Crystal, Case, Functional, Valence band maximum below the vacuum level [eV]
HfS₂, 2D sheet, DFT-LDA, 6.46